Computed values

crystal; symmetry; system; theory; remark; result
MnNi2SnN; P4/mmm; -; SevenNet-l3i5 (machine-learned potential); doubtful: the cell and its end members may not have kept one structure; mixing energy relative to Mn3SnN and Ni3SnN in the Pm-3m structure -39.15 meV per atom
F; C2/m; at 3 GPa; r2SCAN+D3(BJ); doubtful; "longest F bond length in the first coordination shell 1.397 Å; volumetric change -18.25 %"